Simulation summary

gray antimony (Sb), +1% equibiaxial strain in (0001) by LDA → min. optical phonon freq. at Γ (imag. as negative) 92.71 1/cm
wurtzite gallium antimonide, -1.2% [11-20] uniaxial strain by SevenNet-l3i5 (machine-learned potential) → min. optical phonon freq. at Γ (imag. as negative) 42.57 1/cm